Computed values

r2SCAN+SOC gives valence-band holes in monoclinic Cu3AsSe2S2 (C2, #5) (remark: The undoped crystal's own electrons and holes change the coefficient by 10 μV/K or more up to 10²¹ per cm³ at 300 K, up to 10²¹ at 600 K and up to 10²¹ at 900 K, and the second set's often at heavier doping and lower temperature too. Those values hang on the overlap, and on giving electrons and holes the same relaxation time. r2SCAN can close a real gap. HSE06 gives these bands a gap of 0.21 eV) an absolute Seebeck coefficient S(T = 600 K) at doping level N = 1e+18 cm⁻³ of 43 μV/K, an absolute Seebeck coefficient S(T = 600 K) at doping level N = 1e+19 cm⁻³ of 44 μV/K, an absolute Seebeck coefficient S(T = 600 K) at doping level N = 1e+20 cm⁻³ of 49 μV/K and an absolute Seebeck coefficient S(T = 600 K) at doping level N = 1e+21 cm⁻³ of 69 μV/K.
r²SCAN predicts that GaAl4P5 (Imm2) has a powder d_eff of 17.3 pm/V, a largest second-harmonic generation d coefficient for all-parallel polarisations of 24.2 pm/V and a Miller δ of 0.057 pm/V.
HSE06+SOC gives chalcopyrite ZnSnAs2 a Seebeck coefficient along a at zero doping and T = 600 K of -432 μV/K, a Seebeck coefficient along a at zero doping and T = 900 K of -278 μV/K, an intrinsic Seebeck coefficient along the c axis at 600 K of -425 μV/K and an intrinsic Seebeck coefficient along the c axis at 900 K of -272 μV/K.
r²SCAN gives triclinic PdSi4P4 (P1, #1) (remark: without LO-TO splitting) a highest-frequency Γ mode without LO–TO splitting of 501 cm⁻¹.
r2SCAN+rVV10 gives monoclinic Ba3Sb2S7 (C2/c, #15) (evaluated at temperature T = 300 K) a κph of 1.1 W/(m K), a kL (no isotope scattering) of 1.1 W/(m K), a lattice thermal conductivity at a grain size of 100 nm of 0.79 W/(m K), a lattice thermal diffusivity of 0.82 mm²/s, a volumetric specific heat at constant volume of 1.34 MJ/(m³ K) and an anharmonic phonon line width in % of frequency (heat-capacity-weighted average) of 2.7.
r²SCAN predicts that tetragonal Mo5Ge3 (I4/mcm, #140) has a u_rms,∥c(Mo, 298 K) of 0.064 angstrom, a 298 K rms displacement ⟨u_⊥c²⟩^(1/2) of molybdenum atoms of 0.061 angstrom, a u_rms,∥c(Ge, 298 K) of 0.071 angstrom and a 298 K rms displacement ⟨u_⊥c²⟩^(1/2) of germanium atoms of 0.061 angstrom.
r2SCAN+rVV10 and r2SCAN gives tetragonal Cu2WTe4 (I-42m, #121) a largest thickness-shear coupling k² of 0.4 %, a largest thin-film piezoelectric coefficient e31,f of 0.08 C/m² and a highest figure of merit for piezoelectric energy harvesting of 0.07 GPa.
r²SCAN gives orthorhombic La2TiS5 (Pnma, #62) a root-mean-square displacement of La along one axis at 298 K of 0.080 angstrom, a root-mean-square displacement of Ti along one axis at 298 K of 0.083 angstrom and a root-mean-square displacement of S along one axis at 298 K of 0.086 angstrom.